r2SCAN+rVV10 run on monoclinic hafnium trisulfide (HfS3) (P21/m) finished: D_calc = 5.58 g/cm³, energy above the lowest-energy combination of other phases = -39 meV atom⁻¹, crystal binding energy relative to isolated atoms = 5.37 eV/atom [experiment: density = 5.7 g/cm³]
DFT-r2SCAN run on orthorhombic OsRe (Pmma), NSP calculation finished: D_calc = 21.82 g/cm³, crystal binding energy relative to isolated atoms = 7.93 eV/atom, total DOS at the Fermi energy = 0.654 per eV per atom
DFT-r2SCAN run on trigonal LiTe6Zr3 (P-3m1) finished: D_calc = 5.89 g/cm³, energy above the lowest-energy combination of other phases = 14 meV atom⁻¹, crystal binding energy relative to isolated atoms = 4.32 eV/atom, total DOS at the Fermi energy = 0.34 per eV per atom
r2SCAN+rVV10 run on cubic Cu3OZr3 (Fd-3m) finished: D_calc = 7.78 g/cm³, energy above the lowest-energy combination of other phases = 50 meV atom⁻¹, crystal binding energy relative to isolated atoms = 5.68 eV/atom, total DOS at the Fermi energy = 0.74 per eV per atom
r2SCAN+rVV10 run on rhombohedral CuGeSbTe (R3m) finished: D_calc = 5.98 g/cm³, energy above the lowest-energy combination of other phases = 41 meV atom⁻¹, crystal binding energy relative to isolated atoms = 3.39 eV/atom, total DOS at the Fermi energy = 0.17 per eV per atom
DFT-r2SCAN run on NbRh (Pmma) finished: D_calc = 10.39 g/cm³, energy above the lowest-energy combination of other phases = 5 meV atom⁻¹, crystal binding energy relative to isolated atoms = 6.38 eV/atom, total DOS at the Fermi energy = 0.83 per eV per atom
DFT-r2SCAN run on tetragonal Al2Cr3Mn (P4mm) finished: D_calc = 5.37 g/cm³, energy above the lowest-energy combination of other phases = 50 meV atom⁻¹, crystal binding energy relative to isolated atoms = 3.62 eV/atom, total DOS at the Fermi energy = 0.44 per eV per atom
DFT-r2SCAN run on hexagonal Al3Cu2La (P6/mmm) finished: D_calc = 5.45 g/cm³, energy above the lowest-energy combination of other phases = -13 meV atom⁻¹, crystal binding energy relative to isolated atoms = 4.23 eV/atom, total DOS at the Fermi energy = 0.30 per eV per atom
r2SCAN+U run on rhombohedral Cr3O6V (R3) finished: D_calc = 5.12 g/cm³, energy above the lowest-energy combination of other phases = 6 meV atom⁻¹
DFT-r2SCAN run on CaNb3O6 (Immm) finished: D_calc = 5.65 g/cm³, energy above the lowest-energy combination of other phases = 12 meV atom⁻¹, crystal binding energy relative to isolated atoms = 6.71 eV/atom
DFT-r2SCAN run on monoclinic BaO6Sr5 (C2/m) finished: D_calc = 5.20 g/cm³, energy above the lowest-energy combination of other phases = 16 meV atom⁻¹, crystal binding energy relative to isolated atoms = 5.26 eV/atom
r2SCANh run on trigonal Ba7O48Ta16V (P-31m) finished: D_calc = 7.13 g/cm³, energy above the lowest-energy combination of other phases = 53 meV atom⁻¹
DFT-r2SCAN run on La3Co4Si4 (Immm) finished: D_calc = 6.30 g/cm³, energy above the lowest-energy combination of other phases = 103 meV atom⁻¹, crystal binding energy relative to isolated atoms = 5.03 eV/atom, total DOS at the Fermi energy = 0.69 per eV per atom
DFT-r2SCAN run on cubic HoIn (Pm-3m) finished: D_calc = 9.02 g/cm³, energy above the lowest-energy combination of other phases = 13 meV atom⁻¹, total DOS at the Fermi energy = 0.46 per eV per atom
DFT-r2SCAN run on cubic Pt6SbZn (Fm-3m) finished: D_calc = 18.02 g/cm³, crystal binding energy relative to isolated atoms = 5.05 eV/atom, total DOS at the Fermi energy = 0.60 per eV per atom
DFT-r2SCAN run on tetragonal InLaO (P4/nmm) finished: D_calc = 6.02 g/cm³, energy above the lowest-energy combination of other phases = 74 meV atom⁻¹, crystal binding energy relative to isolated atoms = 5.29 eV/atom, total DOS at the Fermi energy = 0.47 per eV per atom
r2SCAN+rVV10 run on monoclinic C3CsN3NiS3 (P21/c) finished: D_calc = 2.72 g/cm³, energy above the lowest-energy combination of other phases = 211 meV atom⁻¹, crystal binding energy relative to isolated atoms = 4.92 eV/atom
DFT-r2SCAN run on Sr2RhCu2 (Immm) finished: D_calc = 6.10 g/cm³, energy above the lowest-energy combination of other phases = 47 meV atom⁻¹, crystal binding energy relative to isolated atoms = 3.50 eV/atom, total DOS at the Fermi energy = 0.42 per eV per atom
DFT-r2SCAN run on orthorhombic C2WY (Pnma) finished: D_calc = 9.46 g/cm³, energy above the lowest-energy combination of other phases = 7 meV atom⁻¹, crystal binding energy relative to isolated atoms = 7.22 eV/atom, total DOS at the Fermi energy = 0.28 per eV per atom
r2SCAN+rVV10 run on monoclinic Ga2MgN4Sn (Pc) finished: D_calc = 5.62 g/cm³, energy above the lowest-energy combination of other phases = 14 meV atom⁻¹, crystal binding energy relative to isolated atoms = 4.42 eV/atom
DFT-r2SCAN run on trigonal Ba2H3I (P-3m1) finished: D_calc = 4.71 g/cm³, energy above the lowest-energy combination of other phases = -13 meV atom⁻¹, crystal binding energy relative to isolated atoms = 3.11 eV/atom
r2SCAN+rVV10 run on orthorhombic PbS3Sn (Pnma) finished: D_calc = 5.96 g/cm³, energy above the lowest-energy combination of other phases = -17 meV atom⁻¹, crystal binding energy relative to isolated atoms = 3.76 eV/atom [experiment: density = 5.96 g/cm³ (orthorhombic)]
DFT-r2SCAN run on hexagonal Al9Co2Rb (P6/mmm) finished: D_calc = 3.48 g/cm³, energy above the lowest-energy combination of other phases = -13 meV atom⁻¹, crystal binding energy relative to isolated atoms = 3.82 eV/atom, total DOS at the Fermi energy = 0.28 per eV per atom
r2SCAN+rVV10 run on Ni2ZnB (C2/m) finished: D_calc = 8.23 g/cm³, energy above the lowest-energy combination of other phases = 2 meV atom⁻¹, crystal binding energy relative to isolated atoms = 4.74 eV/atom, total DOS at the Fermi energy = 0.34 per eV per atom
DFT-r2SCAN run on orthorhombic MgPd2 (Pnma) finished: D_calc = 8.60 g/cm³, energy above the lowest-energy combination of other phases = -13 meV atom⁻¹, crystal binding energy relative to isolated atoms = 3.89 eV/atom, total DOS at the Fermi energy = 0.20 per eV per atom
DFT-HSE06 run on La7YCu16O32 (C2) finished: D_calc = 6.48 g/cm³, energy above the lowest-energy combination of other phases = 10 meV atom⁻¹
DFT-r2SCAN run on zinc silicate phase III finished: D_calc = 4.27 g/cm³, energy above the lowest-energy combination of other phases = 14 meV atom⁻¹, crystal binding energy relative to isolated atoms = 4.96 eV/atom [experiment: Zn2SiO4 (willemite, R-3): density = 4 g/cm³ (specific gravity of mineral)]
DFT-r2SCAN run on rhombohedral Cu12Dy2Ga5 (R-3m) finished: D_calc = 8.87 g/cm³, energy above the lowest-energy combination of other phases = 53 meV atom⁻¹, total DOS at the Fermi energy = 0.41 per eV per atom
r2SCAN+D4 run on rhombohedral HoSbTe3 (R-3m) finished: D_calc = 6.54 g/cm³, energy above the lowest-energy combination of other phases = 45 meV atom⁻¹
DFT-r2SCAN run on trigonal Bi15CrMg32O72 (P3) finished: D_calc = 6.22 g/cm³, energy above the lowest-energy combination of other phases = 17 meV atom⁻¹, crystal binding energy relative to isolated atoms = 4.53 eV/atom
DFT-r2SCAN run on TmNi4As2 (P42/mnm) finished: D_calc = 9.65 g/cm³, total DOS at the Fermi energy = 0.66 per eV per atom
r2SCAN+rVV10 run on monoclinic BiSbZn (C2/m) finished: D_calc = 7.43 g/cm³, energy above the lowest-energy combination of other phases = 212 meV atom⁻¹, crystal binding energy relative to isolated atoms = 2.17 eV/atom, total DOS at the Fermi energy = 0.15 per eV per atom